One impact of a neutral 14.3 eV Xe atom on bare Pt(111) (incident at 45° from the normal, on a line that passes 1.31 Å from Pt at the top and 1.61 Å from Pt at the top, slab at 0 K) was studied in r2SCAN molecular dynamics (remark: one trajectory, not a mean), where its residual kinetic energy of the retained atoms when the run ends at 343 fs equals 2.61 eV, its net potential energy gained by the end of the 343 fs simulation equals 2.34 eV and its final energy loss to the surrounding solid through damping after 343 fs equals 1.49 eV.
Within r2SCAN molecular dynamics, one impact of a neutral 15 eV He atom on bare W(100) (incident along the normal, on a line that passes 1.27 Å from W at the top and 1.01 Å from W 1.5 Å below the top, slab at 0 K) (remark: one trajectory, not a mean) is found to have a residual kinetic energy of the retained atoms when the run ends at 100 fs of 0.59 eV, a net potential energy gained by the end of the 100 fs simulation of 0.59 eV and a final energy loss to the surrounding solid through damping after 100 fs of 0.02 eV.